Simulation summary

- (110)-oriented copper with 1.4 × 10¹⁴ chlorine atoms/cm² added to its bare surface, recoil ejection of CuCl from the surface, kick along the outward normal to the group CuCl as a whole with ligands that it shared with its neighbours, which has 7 Cu-Cu and 1 Cl-Cu bonds to the surface and whose Cu lies 1.83 Å below the highest atom, 0.72 nm² cell at 0 K, one trajectory after a recoil of 4.452 eV: r2SCAN molecular dynamics peak restoring force F_max on CuCl 2.03 eV/Å, CuCl displacement along the outward normal at peak force 0.920 Å, angle between the CuCl velocity and the surface normal at the moment of escape 1 deg, lateral KE of the ejected CuCl as it comes clear 0.00 eV, kinetic energy of CuCl in its center-of-mass frame as it clears the surface 0.06 eV, kinetic energy of the substrate when the CuCl group clears the surface 0.15 eV